First-principles data

Crystal, System, Method, Remark, Quadrupole coupling C_Q of ⁶⁷Zn [MHz]
InGaZnO4 with an amorphous structure, "Zn atom (bonded to 4 O; 3.66 Å from the defect) (the higher in coupling of 2 such) at interstitial H (charge -1; as H on metal; nearest metals Ga at 1.6 Å, Ga at 2.1 Å, Zn at 3.3 Å, In at 3.3 Å and Ga at 3.3 Å)", LAK on r2SCAN geometries, such values missed their lab check; a learned potential made the glass; usually not the lowest form at this charge, 26.1